Calculated properties

At the DD-RSH-CAM level, BaClBr (space group R3̄m) shows a calculated band gap of 7.84 eV.

According to r²SCAN, Mn2PtPd (space group P4/mmm) (remark: not the ground state) has an energy of formation of -0.59 eV per atom.

At the r²SCAN level, Mn₂Ge (space group P6₃/mmc) (+3% shear strain between [0001] and [11-20]) shows a net moment of 2.14 μB per atom.

At the PBEsol level, K₂Li₂ThS₄ (space group C2/m) shows a bulk modulus of 33 GPa.

At the PBEsol level, Y₂Pd₂CdHgGe₄ (space group C222) (remark: doubtful: the cell and its end members may not have kept one structure) shows an energy of mixing from YPdCdGe2 and YPdHgGe2 in the I-4m2 structure of 1.471 meV/atom.

According to MACE-MPA-0 (machine-learned potential), ordered Sc₀.₂₅In₀.₇₅N (space group P4̄3m) has an energy of formation of -0.36 eV per atom.

According to PBEsol, Ta₆O (space group C2/m) (remark: without LO-TO splitting) has a top optical phonon of 653 cm⁻¹.

According to PBEsol, Ba2GeAl (space group R3m) (remark: without LO-TO splitting) has a top optical phonon of 314 cm⁻¹.

According to HSE06, Mg₂GaSi (space group Amm2) (-2.25% uniaxial strain along [100], other dimensions held) has a density of states within about 0.2 eV of the Fermi level of 0.151 states/eV per atom, a mean Fermi velocity of 10.69 10⁵ m/s, an energy relative to the unstrained cell of 4.397 meV/atom and a uniaxial stress, positive in tension of -3.333 GPa.

At the BLYP+D3 level, stannite Cu₂CdSnSe₄ (+4.5% uniaxial strain along [001]) shows a lowest optical phonon at the zone centre (negative if imaginary) of 42.92 cm⁻¹.

At the r²SCAN level, Rb2CdF2Cl2 (space group I4/mmm) (remark: without LO-TO splitting) shows a top optical phonon of 316 cm⁻¹.

At the PET-OMat-S (machine-learned potential) level, TaMoPd₁₀ (space group C2/m) shows an energy of formation of -0.26 eV per atom.